Computed values

1. ordered In₀.₅Ga₀.₅Sb₀.₅As₀.₅ in P3m1: PBEsol electronic DOS in a window of about ±0.2 eV centered on the Fermi energy 0.107 states/eV per atom